DFT results

crystal  symmetry  system  functional  volume [Å³ per atom]
Pt2SnTe6  P-3m1  -1% uniaxial strain along [1-100]  PBE+D3(BJ)  25.9